CsTiICl2 [P4/mmm], -2.25% uniaxial strain along [100], other dimensions held by revPBE => calculated electronic band gap 0.0 eV
Mo2P [I41/amd] by PET-OMat-S (machine-learned potential) => lowest q = 0 optical phonon frequency ν_opt (minus sign if imaginary) -108.7 cm⁻¹
rhombohedral BiRuO3 [R3c] by DFT (LDA) => density of states N(E) averaged over approximately EF ± 0.2 eV 0.620 states/eV per atom
orthorhombic HfZrTi2O8 [Pmmm] by DFT-r2SCAN => hole effective mass mh* harmonically averaged over directions 2.295 m₀